Calculated properties

compound & space group & functional & remark & heat of formation [eV per atom] \\
\hline
Sn2HfSiO8 & Cmmm, No. 65 & GGA-PBEsol & - & -2.41 \\
Pd7Ga & Fm-3m, No. 225 & rev-vdW-DF2 & doubtful: it includes the strain energy of another functional's geometry & -0.22 \\
ordered Hg0.25Mg0.75S0.25Te0.75 & Amm2, No. 38 & GGA-PBEsol & - & -0.70 \\
Ga2BAs2Sb & Imm2, No. 44 & PET-OMat-S+D3(BJ) (machine-learned potential) & - & -0.05 \\
CaSbN & P21/m & r²SCAN & - & -0.69 \\
SrPt2Au3 & P6/mmm, No. 191 & DFT-LDA & doubtful: it includes the strain energy of another functional's geometry & -0.41 \\
MgLa2GeO6 & R-3 & BLYP & doubtful: it includes the strain energy of another functional's geometry & -2.87 \\
CaCdLaAg & P4mm, No. 99 & WC & doubtful: it includes the strain energy of another functional's geometry & -0.30 \\
Ir4Se3SF4 & R3m, No. 160 & PET-MAD-S 1.6+D3(BJ) (machine-learned potential) & - & -0.82 \\
Ca2SeS2 & C2/m, No. 12 & r²SCAN & - & -1.76 \\
Fr6Se2IBr & P-6m2 & r²SCAN & - & -1.35 \\
AgMgInS3 & Cm, No. 8 & SCAN+rVV10 & - & -0.93 \\